Simulation summary

Within r2SCAN, La-doped wurtzite Ga0.75Sc0.25N with La on 8.33% of cation sites (zero pressure, one Ga32Sc12La4N48 SQS, single-domain state) (remark: not checked against measurements) is found to have a stress-form piezoelectric constant (e33) of 1.76 C/m², a stress-form piezoelectric constant (e31) of -0.50 C/m², a stress-form piezoelectric constant (e15) of -0.36 C/m² and an effective piezoelectric stress coefficient e31,f of a clamped film of -1.36 C/m².
wurtzite GaN with Ca on 8.33% of the cation sites and Ti on 8.33% of the cation sites (stress-free, one quasi-random Ga40Ca4Ti4N48 cell, single domain) was studied in LDA (remark: not checked against measurements), where its stress-form piezoelectric constant (e33) equals 1.19 C/m², its stress-form piezoelectric constant (e31) equals -0.38 C/m², its stress-form piezoelectric constant (e15) equals -0.31 C/m² and its effective piezoelectric stress coefficient e31,f of a clamped film equals -0.81 C/m².
the polar Pca2₁ phase of HfO2 with 6.25 cat.% La and compensating vacancies on 1.56% of O sites (no applied stress, random alloy modelled by one Hf30La2O63 SQS, single-domain, axis convention: 1 the longest axis, 3 parallel to P on the fluorite-referenced branch) was studied in r2SCAN+rVV10 (remark: not checked against measurements), where its stress-form piezoelectric constant (e33) equals -1.46 C/m², its stress-form piezoelectric constant (e31) equals -1.62 C/m², its stress-form piezoelectric constant (e32) equals -1.53 C/m², its stress-form piezoelectric constant (e15) equals -0.29 C/m² and its stress-form piezoelectric constant (e24) equals 0.58 C/m².
polar orthorhombic (Pca21) Hf0.5Zr0.5O2 with Ti on 6.25% of the cation sites (coherently strained (001) film, 0% biaxial, disorder represented by one Hf15Zr15Ti2O64 quasirandom cell, single ferroelectric domain, 1-axis long, 3-axis parallel to the fluorite-referenced polarization) was studied in r2SCAN+rVV10 (remark: not checked against measurements), where its stress-form piezoelectric constant (e33) equals -1.81 C/m², its stress-form piezoelectric constant (e31) equals -2.47 C/m², its stress-form piezoelectric constant (e32) equals -2.08 C/m², its stress-form piezoelectric constant (e15) equals -0.44 C/m² and its stress-form piezoelectric constant (e24) equals 0.67 C/m².
Within HSE06, wurtzite AlN with 8.33% Zn and 8.33% Zr on the cation sublattice (zero pressure, one Al40Zn4Zr4N48 SQS, single-domain state) (remark: not checked against measurements) is found to have a stress-form piezoelectric constant (e33) of 1.77 C/m², a stress-form piezoelectric constant (e31) of -0.65 C/m², a stress-form piezoelectric constant (e15) of -0.32 C/m² and an effective piezoelectric stress coefficient e31,f of a clamped film of -1.30 C/m².
polar orthorhombic (Pca2_1) ZrO2, La on 6.25% of cation sites, compensating O vacancies on 1.56% of O sites, uncompensated O vacancies on 3.12% of O sites (no applied stress, random alloy modelled by one Zr30La2O61 SQS, single-domain, axis convention: 1 the longest axis, 3 parallel to P on the fluorite-referenced branch) was studied in HSE06 (remark: not checked against measurements), where its stress-form piezoelectric constant (e33) equals -1.54 C/m², its stress-form piezoelectric constant (e31) equals -1.73 C/m², its stress-form piezoelectric constant (e32) equals -1.73 C/m², its stress-form piezoelectric constant (e15) equals -0.28 C/m² and its stress-form piezoelectric constant (e24) equals 0.53 C/m².
Within PBEsol, the polar Pca2₁ phase of Hf0.5Zr0.5O2 with 6.25 cat.% Gd and compensating vacancies on 1.56% of O sites (coherently strained (111) film, +2% biaxial, disorder represented by one Hf15Zr15Gd2O63 quasirandom cell, single ferroelectric domain, 1-axis long, 3-axis parallel to the fluorite-referenced polarization) (remark: not checked against measurements) is found to have a stress-form piezoelectric constant (e33) of -1.36 C/m², a stress-form piezoelectric constant (e31) of -2.17 C/m², a stress-form piezoelectric constant (e32) of -1.88 C/m², a stress-form piezoelectric constant (e15) of -0.34 C/m² and a stress-form piezoelectric constant (e24) of 0.75 C/m².
Within LDA, B4 ZnO with 6.25 uncompensated O vacancies per 100 O sites (fully relaxed Zn48O45 supercell, single-domain) (remark: not checked against measurements) is found to have a stress-form piezoelectric constant (e33) of 1.19 C/m², a stress-form piezoelectric constant (e31) of -0.56 C/m², a stress-form piezoelectric constant (e15) of -0.43 C/m² and an effective piezoelectric stress coefficient e31,f of a clamped film of -1.14 C/m².
Within HSE06, wurtzite GaN with 16.7% Zn and 16.7% Sn on the cation sublattice (zero pressure, one Ga32Zn8Sn8N48 SQS, single-domain state) (remark: not checked against measurements) is found to have a stress-form piezoelectric constant (e33) of 0.89 C/m², a stress-form piezoelectric constant (e31) of -0.46 C/m², a stress-form piezoelectric constant (e15) of -0.31 C/m² and an effective piezoelectric stress coefficient e31,f of a clamped film of -0.70 C/m².
the polar Pca2₁ phase of Hf0.75Zr0.25O2 with 6.25 cat.% Sc and compensating vacancies on 1.56% of O sites (no applied stress, random alloy modelled by one Hf23Zr7Sc2O63 SQS, single-domain, axis convention: 1 the longest axis, 3 parallel to P on the fluorite-referenced branch) was studied in LDA (remark: not checked against measurements), where its stress-form piezoelectric constant (e33) equals -1.37 C/m², its stress-form piezoelectric constant (e31) equals -1.01 C/m², its stress-form piezoelectric constant (e32) equals -1.33 C/m², its stress-form piezoelectric constant (e15) equals -0.13 C/m² and its stress-form piezoelectric constant (e24) equals 0.71 C/m².
Within HSE06, the polar Pca2₁ phase of Hf0.5Zr0.5O2 with 12.5 cat.% Lu and compensating vacancies on 3.12% of O sites (no applied stress, random alloy modelled by one Hf14Zr14Lu4O62 SQS, single-domain, axis convention: 1 the longest axis, 3 parallel to P on the fluorite-referenced branch) (remark: not checked against measurements; functionals disagree widely) is found to have a stress-form piezoelectric constant (e33) of -0.38 C/m².
Within r2SCAN+rVV10, wurtzite AlN with Sc on 27.1% of the cation sites ((0001) film at +1% biaxial strain, one quasi-random Al35Sc13N48 cell, single domain) (remark: not checked against measurements) is found to have a stress-form piezoelectric constant (e33) of 2.58 C/m², a stress-form piezoelectric constant (e31) of -0.70 C/m², a stress-form piezoelectric constant (e15) of -0.20 C/m² and an effective piezoelectric stress coefficient e31,f of a clamped film of -2.24 C/m².
B-doped wurtzite Al0.67Sc0.33N with B on 16.7% of cation sites (zero pressure, one Al24Sc16B8N48 SQS, single-domain state) was studied in PBEsol (remark: not checked against measurements), where its stress-form piezoelectric constant (e33) equals 2.71 C/m², its stress-form piezoelectric constant (e31) equals -0.70 C/m², its stress-form piezoelectric constant (e15) equals -0.20 C/m² and its effective piezoelectric stress coefficient e31,f of a clamped film equals -2.55 C/m².
Within LDA, Lu-doped wurtzite GaN with Lu on 25% of cation sites (zero pressure, one Ga36Lu12N48 SQS, single-domain state) (remark: not checked against measurements) is found to have a stress-form piezoelectric constant (e33) of 1.55 C/m², a stress-form piezoelectric constant (e31) of -0.57 C/m², a stress-form piezoelectric constant (e15) of -0.30 C/m² and an effective piezoelectric stress coefficient e31,f of a clamped film of -1.30 C/m².
Within LDA, polar orthorhombic (Pca21) ZrO2 with Ba on 3.12% of the cation sites and compensating vacancies on 1.56% of the O sites ((111) film at +1% biaxial strain, one quasi-random Zr31BaO63 cell, single domain, axis 1 the long one and 3 along the polarization as counted from fluorite) (remark: not checked against measurements) is found to have a stress-form piezoelectric constant (e33) of -1.62 C/m², a stress-form piezoelectric constant (e31) of -1.32 C/m², a stress-form piezoelectric constant (e32) of -1.86 C/m², a stress-form piezoelectric constant (e15) of -0.22 C/m² and a stress-form piezoelectric constant (e24) of 0.69 C/m².
wurtzite Al0.67Sc0.33N co-doped with Zn on 2.08% of cation sites and O on 2.08% of anion sites (zero pressure, one Al31Sc16ZnN47O SQS, single-domain state) was studied in HSE06 (remark: not checked against measurements), where its stress-form piezoelectric constant (e33) equals 2.80 C/m², its stress-form piezoelectric constant (e31) equals -0.76 C/m², its stress-form piezoelectric constant (e15) equals -0.25 C/m² and its effective piezoelectric stress coefficient e31,f of a clamped film equals -2.68 C/m².
Within r2SCAN, wurtzite GaN with 8.33% Li and 16.7% Hf on the cation sublattice (zero pressure, one Ga36Hf8Li4N48 SQS, single-domain state) (remark: not checked against measurements) is found to have a stress-form piezoelectric constant (e33) of 1.47 C/m², a stress-form piezoelectric constant (e31) of -0.39 C/m², a stress-form piezoelectric constant (e15) of -0.26 C/m² and an effective piezoelectric stress coefficient e31,f of a clamped film of -0.97 C/m².
Within r2SCAN, wurtzite GaN with 12.5% Li and 25% Ti on the cation sublattice (zero pressure, one Ga30Ti12Li6N48 SQS, single-domain state) (remark: not checked against measurements; functionals disagree widely) is found to have a stress-form piezoelectric constant (e33) of 1.16 C/m².
Within HSE06, Pca2₁ HfO2 with 12.5% Ta on cation sites and 6.25% N on anion sites (no applied stress, random alloy modelled by one Hf28Ta4O60N4 SQS, single-domain, axis convention: 1 the longest axis, 3 parallel to P on the fluorite-referenced branch) (remark: not checked against measurements) is found to have a stress-form piezoelectric constant (e33) of -1.16 C/m², a stress-form piezoelectric constant (e31) of -2.21 C/m², a stress-form piezoelectric constant (e32) of -1.52 C/m², a stress-form piezoelectric constant (e15) of -0.41 C/m² and a stress-form piezoelectric constant (e24) of 0.60 C/m².
Within PBEsol, polar orthorhombic (Pca21) ZrO2 with Gd on 12.5% of the cation sites, Si on 6.25% of the cation sites and compensating vacancies on 3.12% of the O sites (stress-free, one quasi-random Zr26Gd4Si2O62 cell, single domain, axis 1 the long one and 3 along the polarization as counted from fluorite) (remark: not checked against measurements; the polar phase is strongly distorted; functionals disagree widely) is found to have a stress-form piezoelectric constant (e33) of -0.50 C/m².
Within r2SCAN, wurtzite AlN with 8.33% Ca and 8.33% Ti on the cation sublattice ((0001) film, εxx = εyy = -2%, single SQS cell (Al40Ca4Ti4N48), single ferroelectric domain) (remark: not checked against measurements) is found to have a stress-form piezoelectric constant (e33) of 1.20 C/m², a stress-form piezoelectric constant (e31) of -0.62 C/m², a stress-form piezoelectric constant (e15) of -0.45 C/m² and an effective piezoelectric stress coefficient e31,f of a clamped film of -1.03 C/m².
polar Pca2₁ orthorhombic ZrO2 ((001)-oriented film, ε = -1% (biaxial), monodomain, x1 along the long cell axis, x3 along P referenced to fluorite) was studied in r2SCAN (remark: not checked against measurements), where its stress-form piezoelectric constant (e33) equals -1.14 C/m², its stress-form piezoelectric constant (e31) equals -1.42 C/m², its stress-form piezoelectric constant (e32) equals -1.87 C/m², its stress-form piezoelectric constant (e15) equals -0.19 C/m² and its stress-form piezoelectric constant (e24) equals 0.80 C/m².
Within r2SCAN, Gd-doped wurtzite GaN with Gd on 16.7% of cation sites ((0001) film, εxx = εyy = +1%, single SQS cell (Ga40Gd8N48), single ferroelectric domain) (remark: not checked against measurements) is found to have a stress-form piezoelectric constant (e33) of 1.34 C/m², a stress-form piezoelectric constant (e31) of -0.45 C/m², a stress-form piezoelectric constant (e15) of -0.26 C/m² and an effective piezoelectric stress coefficient e31,f of a clamped film of -0.97 C/m².
polar orthorhombic (Pca21) Hf0.5Zr0.5O2 with Ca on 3.12% of the cation sites, compensating vacancies on 1.56% of the O sites and uncompensated vacancies on 3.12% of the O sites (stress-free, one quasi-random Zr16Hf15CaO61 cell, single domain, axis 1 the long one and 3 along the polarization as counted from fluorite) was studied in HSE06 (remark: not checked against measurements), where its stress-form piezoelectric constant (e33) equals -0.97 C/m², its stress-form piezoelectric constant (e31) equals -1.35 C/m², its stress-form piezoelectric constant (e32) equals -1.26 C/m², its stress-form piezoelectric constant (e15) equals -0.09 C/m² and its stress-form piezoelectric constant (e24) equals 0.64 C/m².